DFT results

AlAgMg2 (P63/mmc, hexagonal) / optB88-vdW / density of electronic states g(E) within roughly 0.2 eV on either side of the Fermi level 0.273 states/eV per atom
AgSr2Ba2 (P4/mmm, tetragonal) / DFT-LDA / density of electronic states g(E) within roughly 0.2 eV on either side of the Fermi level 1.004 states/eV per atom
SnInHf (Cmcm, orthorhombic) / DFT (r2SCAN) / density of electronic states g(E) within roughly 0.2 eV on either side of the Fermi level 0.454 states/eV per atom
Ag3Li (Pm-3m, cubic), using the PtAg3 cell parameters / hybrid DFT (HSE06) (remark: doubtful) / density of electronic states g(E) within roughly 0.2 eV on either side of the Fermi level 0.299 states/eV per atom / avg. Fermi velocity vF 10.88 10⁵ m/s